compound, system, functional, remark, result
O interstitial near the SiO2/Si3N4 interface, "site in a-Si3N4 at 1.4 Å from interface no. 2, coordinated by 2 Si in the +2 state and by 2 Si in the -2 state", DFT-HSE06, one site in one model; a metastable level; the glass itself may hold the carrier; its depth differs with its charge; this method missed its lab check, thermodynamic charge-state transition energy (-1/-2) measured from the valence band top of amorphous Si3N4 0.68 eV; conduction band minimum of amorphous Si3N4 minus the (-1/-2) charge transition level 3.76 eV; thermodynamic charge-state transition energy (-1/-2) measured from the valence band top of amorphous SiO2 3.01 eV; conduction band minimum of amorphous SiO2 minus the (-1/-2) charge transition level 4.46 eV
missing N atom near the interface of a Si3N4 film on GaN(1-100), "d = 1.3 Å from interface 2 into a-Si3N4, local coordination 3 × Si", DFT-HSE06, one site in one model; one charge is only metastable; not converged with the cell's size; this method missed its lab check, thermodynamic charge-state transition energy (+1/-1) measured from the valence band top of amorphous Si3N4 2.77 eV; conduction band minimum of amorphous Si3N4 minus the (+1/-1) charge transition level 1.68 eV; (0/-1) charge transition level above the VBM of GaN 3.44 eV; depth of the (0/-1) level below the GaN conduction band minimum -0.23 eV; thermodynamic charge-state transition energy (0/-1) measured from the valence band top of amorphous Si3N4 2.45 eV; conduction band minimum of amorphous Si3N4 minus the (0/-1) charge transition level 2.00 eV